baddeleyite-type HfO₂, Na(Hf) center, net magnetization 0 μB (q = -1), 1 μB (q = -2) / HISS (remark: one charge is never the lowest (negative U)) / ΔQ (-1/-2) 6.99 amu^½ Å / maximum atomic displacement between charge states -1 and -2 1.51 Å
Si, As(Si)-Cᵢ associate, net magnetization 1 μB (q = 0), 0 μB (q = -1) / r2SCAN (remark: it has rearranged away from the named sites) / ΔQ (0/-1) 0.82 amu^½ Å / maximum atomic displacement between charge states 0 and -1 0.05 Å